Computed values

With PBEsol on r2SCAN geometries, we obtain for vacancy-mediated migration of Na in trigonal Al3 Ni2 [P-3m1, No. 164] (replacing aluminum, with an aluminum-site vacancy as its partner) (remark: not checked against measurements; an upper bound; activation energies built on it missed their lab check) an E<sub>m</sub> in the (001) plane of 1.99 eV, an upper bound on the migration barrier for three-dimensional diffusion of 2.35 eV and an E<sub>saddle</sub>,max (solute hops) − E<sub>min</sub> (solute–vacancy pair) of 1.63 eV.

With r²SCAN, we obtain for dissolved Sc in CuAl2 [I4/mcm] (rich limits set by the pure elements or spontaneous vacancies, ignoring other compounds) (remark: this method missed its lab check; this route is in doubt) an equilibrium activation energy Q for diffusion via Al vacancies in the Cu-rich limit, measured from its lowest-energy site of 1.66 eV and a Q (V_Al mechanism, equilibrium, Al-rich, from the most stable site) of 1.90 eV.

With ωB97X-D3(BJ), we obtain for the product complex of the gas-phase abstraction Ti(CH3)Cl3 + NH2 → Ti(CH2)Cl3 + NH3 (doublet) a scissile C–H bond distance of 2.92 Å, a C-H MBO (bond broken on reaction) of 0.00, a d(N–H) for the bond formed by the reaction of 1.02 Å and a Mayer bond order of the N–H bond formed in the reaction of 0.97.

With rev-vdW-DF2//r2SCAN+rVV10, we obtain for the etch step (*C)2(*CH)CH + Br(g) → (*C)2(*CH)C• + HBr(g) (Br• taking H) on diamond(100)-(2×1):H, one H on each dimer atom (surface unit cell of 1.01 nm²) (remark: r2SCAN+rVV10 missed its lab check on barriers; no saddle was found; semilocal DFT tends to lower or remove radicals' barriers; the gas has taken charge in one state, which semilocal DFT tends to put too low) an E<sub>a</sub> from the adsorbed state of 1.46 eV.

Calculations on the band of the skeletal bend at O bonded to Al, C and two Mo (mixed with the rock of CH3 bonded to C; one mode per cell) at the reacting site after the step AlMe2(OiPr) → AlMe(OiPr)* + Me* on bare Mo(110) (1.1 nm² cell) with r2SCAN+rVV10 (remark: not checked against measurements; the product may have lower forms) yield an IR band intensity per simulation cell (electric field along the surface normal) of 1.8 km/mol.

Calculations on gaseous TaBr (name: tantalum monobromide) with binary-encounter-Bethe (BEB) theory on G0W0 levels//ωB97X-D3(BJ) (remark: not checked against measurements; a ground state's spin is unsure) yield a k<sub>iz</sub> (Maxwellian, T<sub>e</sub> = 2 eV) of 1.6e-15 m³/s, a k<sub>iz</sub> (Maxwellian, T<sub>e</sub> = 3 eV) of 7.8e-15 m³/s, a k<sub>iz</sub> (Maxwellian, T<sub>e</sub> = 5 eV) of 3.3e-14 m³/s and a k<sub>iz</sub> (Maxwellian, T<sub>e</sub> = 10 eV) of 1.2e-13 m³/s.

With PBE0-D3(BJ)//ωB97X-D3(BJ), we obtain for gaseous Zr(tBu)(OMe)3 (name: (tert-butyl)trimethoxozirconium) (remark: not checked against measurements; the ion is at best metastable) an adiabatic electron affinity (EA_a) of -0.32 eV and a first VDE of the corresponding monoanion of 0.67 eV.

Calculations on Y on Hf's site next to Y on Hf's site in HfO2 [Pca21] (in its lowest form at each charge) with DD-r2SCAN (remark: not checked against measurements) yield an Ω<sub>rel</sub> at q = 0 of 18.3 Å^3, a strain derivative of the formation energy in charge state 0 under tensile biaxial strain in the (001) plane of -335 meV/% and a strain coefficient of the formation energy for uniaxial stress along [100], tension positive, charge state q = 0 of -59 meV/%.

With RPBE//rev-vdW-DF2, we obtain for the reaction Ru(tmm)(CO)3(g) + 26/9 O3(g) → Ru(s) + 4 CO2(g) + 3 CO(g) + 7/3 H2(g) + 2/3 H2O(g) (tmm: trimethylenemethane) (remark: this method missed its lab check, putting depositions too far uphill) an electronic energy change of the reaction, ΔE of -19.31 eV, a reaction free energy at 200 °C with each gas at 1 bar of -23.63 eV, a reaction free energy at 300 °C with each gas at 1 bar of -24.44 eV and a reaction free energy at 400 °C with each gas at 1 bar of -25.25 eV.

Calculations on tungsten atoms randomly occupying titanium lattice sites in cubic titanium nitride [Fm-3m, No. 225] (concentration 6% on the titanium sublattice, 2.9 per 100 sites overall, frozen ions, orientationally averaged) with PBEsol + Kubo-Greenwood yield a ρ<sub>res</sub> of 10.6 μΩ·cm and a specific residual resistivity of the defects ρ<sub>0</sub>/c of 3.7 μΩ cm per % of sites.

Calculations on S<sub>O</sub>–V<sub>O</sub> in α-quartz silica [P3<sub>2</sub>21, No. 154] (charge -1, spin 1/2, about C1 symmetry, nucleus: Si with 3 O at 1.62 to 1.63 Å and 1 S at 2.07 Å, 3.59 Å from the atom with the most spin) with HSE (remark: a lower, rearranged state exists; the isotropic part lacks core polarization) yield a ²⁹Si isotropic hyperfine coupling constant of -22.4 MHz and an A<sub>dip</sub>(²⁹Si) (A∥ = A<sub>iso</sub> + 2A_dip) of -1.34 MHz.

With ωB97M-V/C-PCM//B3LYP-D4, we obtain for the splitting of the germanium model compound GeH<sub>2</sub>(GeH<sub>3</sub>)-GeH<sub>3</sub> at the Ge-Ge bond by the OH⁻ anion in water (direct mechanism with no adduct intermediate, 6 additional explicit waters, etchant concentration 1 mol/L) (remark: this method missed its lab check; no saddle was found, so a constrained structure stands in for it) a free energy ΔG at 25 °C of the first activated complex, in which Ge-O forms as Ge-Ge breaks, taking the separated reactants as zero of 101.4 kJ mol⁻¹.

Calculations on the wet-etch step in which aqueous F⁻ breaks the Ge-N bond of GeF<sub>3</sub>-NHGe(OH)<sub>3</sub> (a surface cluster model of surface-oxidized germanium nitride) (3 extra explicit H2O, [etchant] = 1 M, associative pathway) with PBE0-D3(BJ)/SMD//B3LYP-D4 (remark: this method missed its lab check; the change with temperature is unreliable) yield a log10 of the per-bond transition state theory rate in s⁻¹ at 80 °C in 1 M etchant of 5.9.

Calculations on a free-standing (100) slab of polar orthorhombic (Pca21) Hf<sub>0.5</sub>Zr<sub>0.5</sub>O<sub>2</sub> with 6 cation layers (peroxo species formed by adding 1 O to each surface of a 26 Å² cell, c-axis polarization, Hf and Zr occupying alternate cation planes) with LDA on r2SCAN+rVV10 geometries (remark: not checked against measurements; the bare film is only metastable) yield a ΔE<sub>rxn</sub> for bare film + O<sub>2</sub> → surface peroxide, per O added (negative if exothermic) of -0.396 eV.

With r²SCAN, we obtain for near-interfacial Na_i defect in a SiO<sub>2</sub>/Si<sub>3</sub>N<sub>4</sub> stack (1.6 Å into the amorphous SiO2 from interface 2, bonded to 3 O at charge +1) (remark: one site in one model; shallow levels aren't counted) a thermodynamically stable charge state for all Fermi levels in the gap of amorphous Si<sub>3</sub>N<sub>4</sub> of 1 e.

Calculations on a Zn atom (bonded to 5 O; 3.63 Å from the defect) at interstitial H (charge -1; as H on metal; nearest metals Zn at 1.7 Å, Ga at 1.7 Å, Zn at 2.5 Å, Zn at 2.9 Å and Zn at 3.1 Å) in In-Ga-Zn oxide (amorphous, 1:3:6 metal atomic ratio) with HSE06 on r2SCAN geometries (remark: such values missed their lab check; a learned potential made the glass; usually not the lowest form at this charge) yield a ⁶⁷Zn NMR quadrupolar coupling parameter C_Q of -22.4 MHz.

Calculations on the reaction Ir(MeCp)(chd)* + H* → Ir(chd)* + MeCpH* on Ir(211) (MeCpH: 1-methylcyclopentadiene, chd: 1,3-cyclohexadiene) with harmonic transition-state theory on rev-vdW-DF2 (remark: this method missed its lab check on barriers; an adsorbate's ring lies on the surface, and has nearly left its metal; the saddle is only one stage's, and another may be higher; DFT didn't follow the whole path) yield a log10 k<sub>fwd</sub> (s⁻¹ per site, unit coverages) at 200 °C of -11.1, a log10 k<sub>fwd</sub> (s⁻¹ per site, unit coverages) at 300 °C of -6.9 and a log10 k<sub>fwd</sub> (s⁻¹ per site, unit coverages) at 400 °C of -4.0.

With DD-RSH-CAM, we obtain for a Se<sub>O</sub> center in wurtzite beryllium oxide (remark: a further charge may be stable; the carriers may be the host's own; a charge may not be stable) a highest stable charge state of 6 e.

With PBEsol on r2SCAN geometries, we obtain for vacancy-mediated migration of Nb in cubic Al1 Ir1 [Pm-3m, No. 221] (replacing aluminum, with an aluminum-site vacancy as its partner) (remark: not checked against measurements; may not be converged with the cell's size) a vacancy–solute binding energy, positive for attraction of 0.31 eV.

With r²SCAN, we obtain for the 12 O atoms (those within 4 Å of the defect) at interstitial H (charge -1; as H on metal; nearest metals In at 1.8 Å, Ga at 2.3 Å, In at 2.9 Å, In at 2.9 Å and In at 3.7 Å) in In-Ga-Zn oxide (amorphous, 10:1:1 metal atomic ratio) (remark: not checked against measurements; a learned potential made the glass; usually not the lowest form at this charge; without the cell's charged background, about 0.2 eV higher per unit of positive charge) a mean initial-state ΔE<sub>B</sub>(O 1s) relative to the same atoms with no defect of -0.18 eV.

With rev-vdW-DF2, we obtain for an ordered monolayer of the silanetriol C18H40O3Si (O-H* + R-Si(OH)3 → O-Si(OH)2R* + H2O, R = octadecyl) on ZrO<sub>2</sub>(-111) (monoclinic), hydroxylated, 4.5 bridging OH·nm⁻² (1-molecule cell, 2.25 molecules/nm²) (remark: this kind of calculation missed its lab check; such changes were mostly too negative; the silanes aren't cross-linked; protons moved, so the layer isn't quite the equation's product; includes a rearrangement of the surface) a coating-induced vacuum level shift without band bending of -0.65 eV.

Calculations on the reaction Mg(C5H5)2(g) + NH2* → NH(MgC5H5)* + C5H6(g) (exchange with a surface group; the two bonds swap partners) at a surface Al atom on otherwise adsorbate-free AlN(10-10) surface (neighbouring N site occupied by H, cell area 1.23 nm²) with r2SCAN+rVV10 (remark: crowded by its periodic images) yield a Bader charge of the reacting N atom at the transition state of -1.84 e, a Bader charge of the reacting H atom at the transition state of 0.19 e and a Bader charge of the reacting Mg atom at the transition state of 1.70 e.

With r2SCAN+rVV10, we obtain for an N atom (in C6H18N3Ti; bonded to 2 C and Ti, and to Pd of the surface; one of 2 alike) of the adsorbed product of the step Ti(NMe2)4 → Ti(NMe2)3* + NMe2* on bare Pd(111) surface (adsorbate coverage of 0.95 per nm²) (remark: the product may have lower forms) a d(N–C) of 1.46 Å, a d(N–Ti) of 2.01 Å, a length of the N-Pd bond to the substrate of 2.23 Å and a height relative to the topmost heavy atom of the surface before adsorption of 2.4 Å.

Calculations on the ligand transfer O* + CCl4 → O-CCl3* + Cl*, which hands Cl to a top Y atom (originally bonded to 5 O) on clean bixbyite Y<sub>2</sub>O<sub>3</sub>(111) (surface unit cell of 1.94 nm²) with rev-vdW-DF2//r2SCAN+rVV10 (remark: not checked against measurements; the ligand ends on another atom) yield a reaction energy from the separated reactants to the product of -3.84 eV.

With RPBE//r2SCAN+rVV10, we obtain for the reaction Ga(TMEDA)* + 3 F* → GaF3(TMEDA)(g) (TMEDA = tetramethylethylenediamine) at the added Ga atom (originally bonded to 6 F) on GaF3(01-12) with one added GaF3 unit (2.01 nm² cell) (remark: not checked against measurements) an etch product desorption energy of 1.62 eV.

With GGA-PBEsol, we obtain for a single iron adatom at the B-type step edge, with its triangular microfacet, on titanium (0001) (remark: the adatom is metastable, as it's lower once it enters or rearranges the surface; functionals disagree on its spin) a step-foot site energy referenced to the terrace of -0.763 eV.

Calculations on the first transition state in the aqueous cleavage of the Si-F bond of Si(OH)3-F by acid hydrolysis with H3O⁺ (6 further explicit waters, etchant at 1 mol/L, associative path; at this point: Si-O forms) with B3LYP-D4/C-PCM yield an interatomic distance r(Si-F) for the bond to the departing group of 1.648 Å, an imaginary frequency (absolute value) of 135 cm⁻¹, a forming Si–O bond distance of 2.257 Å and a bond angle between the attacking and departing groups of 175 deg.

Calculations on a freestanding 0.79 nm (0001) film of hexagonal cobalt [P6<sub>3</sub>/mmc, No. 194] (4 atomic layers thick, top surface covered by an ordered hydrogen overlayer at 9.6 atoms nm⁻²) with r2SCAN on rescaled PBEsol geometries yield a DOS(E<sub>F</sub>) normalised by the number of atoms in the conductor of 0.434 states/(eV atom).

Calculations on Mn6 adsorbed on clean wurtzite ZnO(10-10) (lowest-energy isomer identified, without surface reaction) with rev-vdW-DF2 (remark: the same calculation in r2SCAN+rVV10 missed its lab check; a larger cell may hold a lower, longer shape) yield an average binding energy per atom of the supported cluster, free-atom reference (positive = bound) of 2.53 eV.

Calculations on a bilayer of GaSe-type GaInSe2 (Se-Ga-In-Se from the bottom) sliding from AbbA BaaB to AbbA CbbC stacking (stacking listed bottom to top, anions in uppercase) with r2SCAN+rVV10 (remark: not checked against measurements) yield a magnitude of the electrostatic potential step across a lone GaSe-type GaInSe2 layer on this lattice of 0.255 V, a change in the electrostatic potential step (top vacuum minus bottom vacuum) of -9.7 mV, an out-of-plane 2D switchable polarisation (magnitude of ΔP<sub>z</sub>/2) of 0.043 pC/m and an interlayer binding energy (in AbbA BaaB stacking) of 14.78 meV/Å².

Calculations on Ge on Si's site next to Te on Si's site in diamond cubic Si [Fd-3m] (charge +1, spin 1/2, about C3v symmetry, nucleus: Si with 4 Si at 2.35 to 2.36 Å, 8.17 Å from the atom with the most spin, mean of 6 alike) with HSE (remark: probably depends on the cell's size; sensitive to the k-mesh; the isotropic part lacks core polarization) yield a ²⁹Si principal hyperfine coupling constant (smallest in magnitude) of -16.3 MHz, a ²⁹Si A-tensor principal component of second-largest magnitude of -16.3 MHz and a ²⁹Si principal hyperfine coupling constant of largest magnitude of -17.0 MHz.

With HSE, we obtain for As on Si's site next to a vacancy of Si in 4H-SiC [P63mc] (on the hexagonal site of Si and the quasi-cubic site of Si, net spin 1 μB at charge -2 and 0 μB at charge -3, in a metastable form at charge -2) (remark: such energies were too low in their lab check) a vertical optical ionization energy, electron to the conduction band, initial charge state -3 of 0.79 eV, a vertical emission energy for radiative hole capture at charge state -3 of 2.35 eV and a vertical optical transition energy for hole ionization at q = -2 of 3.12 eV.